Calculated properties

When C₅H₅N on bare Ru(0001) (0.99 intact molecules per nm²) is calculated with vdW-DF2, the shortest N-Ru bond length between adsorbate and surface is 2.22 Å.